DFT results

WC predicts that Ga2Cd3Pt3 (Pmm2) (+1.6% strain applied along the [001] axis) has a mean density of states in a window of roughly ±0.2 eV centred on EF of 0.335 states/eV per atom.